Calculated properties

With HSE06, we obtain for missing O atom near the interface of amorphous HfO$_2$ with amorphous InGa$_3$Zn$_2$O$_8$ (0.2 Å into the amorphous HfO2 from interface 1, total charge 0, reaction: the O vacancy + H2 → 2 H on its cations) (remark: one path at one site in one model; may include a change elsewhere in the stack; not checked against measurements) a relative energy of the transition state (zero: separated neutral site and H$_2$ gas molecule) of 1.46 eV.
With r2SCAN, we obtain for model 2 of the a-SiO$_2$/a-InGaZnO$_4$ interface with a nearby oxygen vacancy (2.1 Å into the amorphous InGaZnO4 from interface 2, total charge 0, reaction: the O vacancy + H2 → 2 H on its cations) (remark: one path at one site in one model; the H2 is bound to the site; not checked against measurements) a relative energy of the transition state (zero: separated neutral site and H$_2$ gas molecule) of 1.13 eV and an E$_{FS}$ − E(site⁰) − E(H$_2$, gas) of 0.03 eV.
With r2SCAN, we obtain for regular silicon-silicon bond near the interface of SiO$_2$ on Si(001) (0.2 Å into the amorphous SiO2 from interface 2, total charge 0, reaction: Si-Si + H2 → Si-H + H-Si) (remark: one path at one site in one model; a route with other bond changes is lower; not checked against measurements) a relative energy of the transition state (zero: separated neutral site and H$_2$ gas molecule) of 2.72 eV.
Calculations on missing O atom near the interface of amorphous HfO$_2$ with amorphous SiO$_2$ (0.3 Å into the amorphous HfO2 from interface 1, total charge 0, reaction: the O vacancy + H2 → 2 H on its cations) with HSE06 (remark: one path at one site in one model; the H2 is bound to the site; not checked against measurements) yield a relative energy of the transition state (zero: separated neutral site and H$_2$ gas molecule) of 0.87 eV and an E$_{FS}$ − E(site⁰) − E(H$_2$, gas) of -0.53 eV.
With HISS, we obtain for regular Ga-O bond near the a-HfO$_2$/a-InGaZnO$_4$ interface (1.4 Å into the amorphous InGaZnO4 from interface 1, total charge 0, reaction: among the atoms of Ga-O + H2, a step that breaks Ga-H, Ga-H and O-H and forms Ga-H, Ga-H and O-H) (remark: one path at one site in one model; a more direct path may be much lower; not checked against measurements) a relative energy of the transition state (zero: separated neutral site and H$_2$ gas molecule) of 1.75 eV.
Calculations on a regular Zn-O bond near the interface of amorphous HfO2 on amorphous InGaZn4O7 (0.2 Å into the amorphous HfO2 from interface 1, total charge 0, reaction: Zn-O + H2 → Zn-H + H-O) with RPBE (remark: one path at one site in one model; an end point may not be fully relaxed; not checked against measurements) yield a relative energy of the transition state (zero: separated neutral site and H$_2$ gas molecule) of 2.76 eV and an E$_{FS}$ − E(site⁰) − E(H$_2$, gas) of 1.76 eV.